Simulation summary

Ni₂CoSe₄ (space group P1̄, No. 2)
functional: r²SCAN
nickel 3d occupation number per atom: 8.7
barycentre of the filled part of the Ni 3d band referenced to the Fermi energy: -2.38 eV
cobalt 3d occupation number per atom: 7.8
barycentre of the filled part of the Co 3d band referenced to the Fermi energy: -1.94 eV
selenium 4p occupation number per atom: 4.4
barycentre of the filled part of the Se 4p band referenced to the Fermi energy: -4.16 eV

Ca3Ta4O12F2 (space group R-3m)
functional: r²SCAN
m_h (∥ ab): 1.9 m₀

La₃ZnO (space group Cmcm, No. 63)
functional: r2SCAN+rVV10
ρ × λ (worst axis): 25.7 ×10⁻¹⁶ Ω m²

CdZrCl6 (space group P-31m)
functional: r2SCAN+rVV10
m_e*: 6.00 m₀

AgAlSiS4 (space group I-4)
functional: r²SCAN
11 component of the elastic stiffness tensor in Voigt notation: 65.6 GPa
12 component of the elastic stiffness tensor in Voigt notation: 23.3 GPa
13 component of the elastic stiffness tensor in Voigt notation: 40.2 GPa
33 component of the elastic stiffness tensor in Voigt notation: 62.5 GPa
44 component of the elastic stiffness tensor in Voigt notation: 27.1 GPa
66 component of the elastic stiffness tensor in Voigt notation: 22.6 GPa

Co₂ZnGa₂ (space group P4/mbm, No. 127)
functional: r²SCAN
magnitude of e²qQ/h at the Zn site: 27.5 MHz
highest Zn NQR frequency: 8.26 MHz
EFG V_zz (Ga): 4.47 ×10²¹ V/m²
electric field gradient asymmetry η at the gallium nucleus: 0.47
magnitude of e²qQ/h at the Ga site: 18.5 MHz
highest Ga NQR frequency: 9.57 MHz

C₉H₁₄N₂O₂ (space group P2₁, No. 4)
functional: r2SCAN+rVV10 shifted to the HSE06 gap
index of refraction at 589 nm for light polarized 35° from the c-axis: 1.55
RI at 589 nm (along b): 1.68
n(589 nm) at 32° from the a axis: 1.69

Y₂AsSe (space group I4₁/amd, No. 141)
functional: r²SCAN
optical dielectric constant (real part, 633 nm): 3.0
absorptive part ε_2 of the complex permittivity for 633 nm light: 0.92

Ti₂IrB₂ (space group P4/mbm, No. 127)
functional: r²SCAN
interband contribution to ε_2 at 3 eV: 23
interband contribution to ε_2 at 5 eV: 11

Rh₇Sn₃B₂ (space group Cmmm, No. 65)
functional: r²SCAN
volume-normalised absorption cross-section of a small spherical particle in water over 400–700 nm: 16 μm²/μm³
volume-normalised absorption cross-section of a small spherical particle in water over 700–1350 nm: 3.1 μm²/μm³

C₇H₁₂O₄ (space group C2, No. 5)
functional: r2SCAN+SOC
r2SCAN+SOC band gap: 4.56 eV

K2RhO2F (space group P-3m1)
functional: HSE
calculated energy band gap: 3.2 eV

CuTe2I (space group P21/c)
functional: r2SCAN+rVV10
hole DOS effective mass: 5.3 m₀
effective density of states for holes at T = 300 K: 3.1e+20 cm⁻³
energy offset between the first and second valence bands: 0.00 eV

YSc2GeC (space group P4/mmm)
functional: r²SCAN
optical dielectric constant (real part, 633 nm): 7.0
absorptive part ε_2 of the complex permittivity for 633 nm light: 15

La₂Ni₄Si₃P (space group P4mm, No. 99)
functional: r²SCAN
mean Bader atomic volume of lanthanum: 19.7 Å^3
mean Bader atomic volume of nickel: 13.5 Å^3
mean Bader atomic volume of silicon: 16.2 Å^3
mean Bader atomic volume of phosphorus: 18.2 Å^3

Rb₂CeYSe₄ (space group P2/m, No. 10)
functional: r2SCAN+rVV10
mean net atomic charge of Rb from Bader analysis: 0.79 e
mean net atomic charge of Ce from Bader analysis: 1.81 e
mean net atomic charge of Y from Bader analysis: 1.98 e
mean net atomic charge of Se from Bader analysis: -1.34 e

LiThPt (space group P4/nmm)
functional: r²SCAN
mean net atomic charge of Li from Bader analysis: 0.84 e
mean net atomic charge of Th from Bader analysis: 1.62 e
mean net atomic charge of Pt from Bader analysis: -2.46 e

YbCu2 (space group P63/mmc)
functional: r²SCAN
Yb 5d partial density of states at the Fermi level per eV per Yb atom: 0.67
Yb 4f partial density of states at the Fermi level per eV per Yb atom: 0.61
Cu 3d partial density of states at the Fermi level per eV per Cu atom: 0.13

Pd₄Au₅Ga (space group C2/m, No. 12)
functional: r²SCAN
11 component of the elastic stiffness tensor in Voigt notation: 244 GPa
12 component of the elastic stiffness tensor in Voigt notation: 132 GPa
13 component of the elastic stiffness tensor in Voigt notation: 114 GPa
22 component of the elastic stiffness tensor in Voigt notation: 205 GPa
23 component of the elastic stiffness tensor in Voigt notation: 145 GPa
33 component of the elastic stiffness tensor in Voigt notation: 212 GPa

FrCuThS3 (space group Cmcm)
functional: r2SCAN+rVV10 shifted to the HSE06 gap
direct absorption onset at α = 1 μm⁻¹: 3.31 eV
calculated onset–gap separation (E_onset − E_gap): 0.38 eV
direct absorption onset at α = 10 μm⁻¹: 3.80 eV
α_direct at λ = 589 nm: 0.00 per μm
ideal solar cell efficiency η (thickness L = 0.5 μm, direct absorption): 2.1 %

Pd₂ZrGe (space group Cmcm, No. 63)
functional: r²SCAN
palladium 4d occupation number per atom: 9.2
barycentre of the filled part of the Pd 4d band referenced to the Fermi energy: -3.75 eV
zirconium 4d occupation number per atom: 2.9
barycentre of the filled part of the Zr 4d band referenced to the Fermi energy: -2.53 eV
germanium 4s occupation number per atom: 1.4
barycentre of the filled part of the Ge 4s band referenced to the Fermi energy: -9.50 eV

Ca₄Mn₃TiO₁₀ (space group P1, No. 1)
functional: r2SCAN+U
Ca 3d partial density of states at the Fermi level per eV per Ca atom: 0.003
Mn 3d partial density of states at the Fermi level per eV per Mn atom: 0.14
Ti 3d partial density of states at the Fermi level per eV per Ti atom: 0.003
O 2p partial density of states at the Fermi level per eV per O atom: 0.028

Au₄GaAl (space group P4/mmm, No. 123)
functional: r²SCAN
Au 5d partial density of states at the Fermi level per eV per Au atom: 0.067
Ga 4s partial density of states at the Fermi level per eV per Ga atom: 0.19
Ga 4p partial density of states at the Fermi level per eV per Ga atom: 0.28
Al 3p partial density of states at the Fermi level per eV per Al atom: 0.24

SrAg₂F₁₁ (space group I4/mcm, No. 140)
functional: HSE
calculated smallest direct gap: 1.79 eV

La₃Bi₂Te (space group Immm, No. 71)
functional: r2SCAN+rVV10
barycentre of the filled part of the Bi 6p band referenced to the Fermi energy: -2.33 eV
tellurium 5s occupation number per atom: 1.6
barycentre of the filled part of the Te 5s band referenced to the Fermi energy: -12.09 eV
tellurium 5p occupation number per atom: 4.4
barycentre of the filled part of the Te 5p band referenced to the Fermi energy: -3.86 eV

ScMg₅Pd₂ (space group Immm, No. 71)
functional: r²SCAN
optical dielectric constant (real part, 633 nm): -11
absorptive part ε_2 of the complex permittivity for 633 nm light: 10

AgAuIn₄ (space group P4/mmm, No. 123)
functional: r²SCAN
interband contribution to ε_2 at 0.5 eV: 51
interband contribution to ε_2 at 0.75 eV: 35
interband contribution to ε_2 at 1 eV: 30
interband contribution to ε_2 at 1.25 eV: 23
interband contribution to ε_2 at 1.5 eV: 22
interband contribution to ε_2 at 2 eV: 35

Ti2Ru (space group Cmcm)
functional: r²SCAN
44 component of the elastic stiffness tensor in Voigt notation: 101 GPa
55 component of the elastic stiffness tensor in Voigt notation: 69.3 GPa
66 component of the elastic stiffness tensor in Voigt notation: 87.8 GPa

ScRhCuAu (space group Pmmm, No. 47)
functional: r²SCAN
N(E_F): 0.12 per eV per atom

Hf₄GeC₂As (space group P6̄m2, No. 187)
functional: r²SCAN
optical reflectivity R at 450 nm: 48 %
optical reflectivity R at 550 nm: 49 %
optical reflectivity R at 633 nm: 55 %
optical reflectivity R at 650 nm: 56 %

V₄O₃F₉ (space group C2, No. 5)
functional: HSE
calculated energy band gap: 2.0 eV

Li₂NpBr₆ (space group P3̄1c, No. 163)
functional: r2SCAN+rVV10 shifted to the HSE06 gap
RI (long-wavelength limit): 1.90
high-frequency dielectric constant: 3.60
n(589 nm): 1.95
long-wavelength refractive-index anisotropy: 0.040
birefringence Δn at 589 nm: 0.046
Abbe number: 22